First-principles data

1. amorphous InGaZnO4, O atom (neighbours Ga at 1.82 Å (which has 4 O), Zn at 1.90 Å (4 O), Zn at 1.92 Å (3 O); 2.51 Å from the defect) at an O vacancy holding two H (charge +1; as two H on metals; the missing O was bonded to 3 In and 1 Zn; nearest metals Zn at 1.7 Å, In at 2.3 Å, In at 2.3 Å, In at 2.5 Å and Zn at 3.0 Å): LAK on r2SCAN geometries (remark: a learned potential made the glass; the structure isn't a minimum in HSE06; this form is never the stable one in HSE06) s-orbital spin population in the atom's PAW sphere 0.003 electrons, l = 1 projected spin population in the atom's PAW augmentation sphere 0.056 electrons